Compound	System	Theory	Remark	Smallest bonded Si–Cl distance [Å]	Maximum Si–Cl bond length [Å]	Adsorbate–surface Si–O bond length [Å]	Height above the topmost non-hydrogen atom of the adsorbate-free surface [Å]
AlN (101̄0) face with all top aluminum sites singly occupied by OH and all top nitrogen sites singly occupied by hydrogen	Si atom (bonded to 4 Cl, and to 2 O of the surface) of intact adsorbed SiCl4, 1.08 nm⁻² coverage	r2SCAN+rVV10	the surface is metastable, as it has a lower form; at best metastable, as a reacted form is lower	2.13	2.29	1.89	1.4